First-principles data

crystal; space group; system; theory; remark; result; expt.
Mn2C; Pnnm; -; PBEsol; -; "average DOS within approximately ±0.2 eV of the Fermi level 1.213 states/eV per atom; spin polarization around the Fermi energy 39.48 %; max. atomic spin moment m_s 1.520 μ_B; magnetocrystalline anisotropy energy (positive for an easy axis) -0.103 meV atom⁻¹; MAE per unit volume (positive for easy-axis anisotropy) -1.766 MJ/m³; orbital contribution to the magnetic moment of the most magnetic element 0.007 μ_B"; -
B27-titanium monoboride; -; -2.4% biaxial strain in the (010) plane; HSE06; -; "average DOS within approximately ±0.2 eV of the Fermi level 0.326 states/eV per atom; energy relative to the unstrained structure 22.59 meV atom⁻¹; mean in-plane stress (negative in compression) -15.18 GPa"; -
WMo5N3; P3m1; +2% biaxial strain in the (0001) plane; OFR2; -; average DOS within approximately ±0.2 eV of the Fermi level 0.605 states/eV per atom; -
Ag; Im-3m; +3.6% uniaxial strain along [001]; r2SCAN; -; "average DOS within approximately ±0.2 eV of the Fermi level 0.267 states/eV per atom; mean Fermi speed 14.49 10⁵ m/s; applied uniaxial stress (σ > 0 for tension) -1.107 GPa"; -
MnFe4Co4Ni; P4mm; +3% uniaxial strain along [110], other dimensions held; r2SCAN; -; "average DOS within approximately ±0.2 eV of the Fermi level 0.867 states/eV per atom; spin polarization around the Fermi energy -62.77 %; max. atomic spin moment m_s 3.225 μ_B"; -
BaAuCu2; R-3m; -; LDA; -; "average DOS within approximately ±0.2 eV of the Fermi level 0.521 states/eV per atom; mean Fermi speed 4.860 10⁵ m/s"; -
Zr4Nb5; P-3m1; on the lattice of Ta4Nb5; SG4; -; average DOS within approximately ±0.2 eV of the Fermi level 1.711 states/eV per atom; -
UPSe; P4/nmm; +1.6% uniaxial strain along [001]; HSE06; -; "average DOS within approximately ±0.2 eV of the Fermi level 0.269 states/eV per atom; spin polarization around the Fermi energy 30.80 %; max. atomic spin moment m_s 2.004 μ_B; energy relative to the unstrained structure 1.548 meV atom⁻¹; applied uniaxial stress (σ > 0 for tension) 1.331 GPa"; unstrained UPSe (ZrSiS type, P4/nmm): ordered moment 1.4 μB (for U)
LaAu4Ga3; P4/mmm; -; r2SCAN; -; average DOS within approximately ±0.2 eV of the Fermi level 0.451 states/eV per atom; -
Zr5Ru4In; P4/mmm; +1.2% uniaxial strain along [100]; r2SCAN; doubtful; average DOS within approximately ±0.2 eV of the Fermi level 0.312 states/eV per atom; -
Mg2Y3Sn; P-3m1; on the lattice of Mg2Y3Al; r2SCAN; -; "average DOS within approximately ±0.2 eV of the Fermi level 0.584 states/eV per atom; G_Hill 32.82 GPa; Hill Young's modulus E_H 83.05 GPa; elastic stiffness c11 121.8 GPa; elastic stiffness c12 36.61 GPa; elastic stiffness c13 20.20 GPa"; -
Co3PtAl2; Cm; -; PBEsol; -; "average DOS within approximately ±0.2 eV of the Fermi level 1.004 states/eV per atom; spin polarization around the Fermi energy -35.93 %; max. atomic spin moment m_s 1.077 μ_B"; -
NiSiP2; P-4m2; -0.5% biaxial strain in the (001) plane; HSE06; -; "average DOS within approximately ±0.2 eV of the Fermi level 0.225 states/eV per atom; mean Fermi speed 7.802 10⁵ m/s"; -
Ta4Co; I4/m; -; r2SCAN; -; "average DOS within approximately ±0.2 eV of the Fermi level 0.698 states/eV per atom; spin polarization around the Fermi energy 16.52 %; max. atomic spin moment m_s 1.536 μ_B"; -
CuSiS2Se; C2/m; +3.6% biaxial strain in the (001) plane, other dimensions held; EV93; -; average DOS within approximately ±0.2 eV of the Fermi level 0.697 states/eV per atom; -
Rh2CoAl3; Cmmm; -; BEEF-vdW; -; average DOS within approximately ±0.2 eV of the Fermi level 0.364 states/eV per atom; -
ZnGa2GeO6; P-6m2; -; LDA; -; average DOS within approximately ±0.2 eV of the Fermi level 0.069 states/eV per atom; -
Sr2WTiO6; C2/m; -; optB88-vdW; -; average DOS within approximately ±0.2 eV of the Fermi level 0.283 states/eV per atom; -
ordered ZnS0.4Se0.4Te0.2; P-1; -; PBEsol; -; average DOS within approximately ±0.2 eV of the Fermi level 0.116 states/eV per atom; -
La2Cr2C3; C2/m; -; PBEsol; -; average DOS within approximately ±0.2 eV of the Fermi level 0.642 states/eV per atom; -
TiMoS3Se; R3m; -; HSE06+D3(BJ); -; average DOS within approximately ±0.2 eV of the Fermi level 0.189 states/eV per atom; -
ordered Sn0.5Si0.5As; I-42d; -; LAK; doubtful: it relaxed to a cell whose proportions differ from the given one's by over 8%; average DOS within approximately ±0.2 eV of the Fermi level 0.135 states/eV per atom; -
Mo3P2; P4/mbm; -; rev-vdW-DF2; -; average DOS within approximately ±0.2 eV of the Fermi level 0.780 states/eV per atom; -
Ti2TaV3C4; P-3m1; at 16 GPa; HSE06; -; "average DOS within approximately ±0.2 eV of the Fermi level 0.292 states/eV per atom; spin polarization around the Fermi energy 12.11 %; max. atomic spin moment m_s 0.871 μ_B"; -